compound; system; method; remark; net Rh gain per ALD cycle at a substrate temperature of 200 °C [atoms/nm²]; net Si gain per ALD cycle at a substrate temperature of 200 °C [atoms/nm²]
thermal ALD of RhSi on Si-terminated MnP-type RhSi(011) (axes b < a < c) from Rh(acac)(CO)2, then SiH2I2; doses: 10 Pa for 2 s then 100 Pa for 10 s, with 5 s purges, acac: acetylacetonate; a mean-field microkinetic model on optB88-vdW//rev-vdW-DF2 (worse than guessing on published processes); "this model missed its lab check; growth from the precursor alone may be false; the precursor already loosens a ligand as it lands; the model has no sink for the precursor's carbon, so any that stays limits growth; some by-products' volatility is assumed; no growth of RhSi, with solid SiO2 favoured; that may be false, as this functional puts deposition too far uphill; not yet steady"; 0.00; 0.012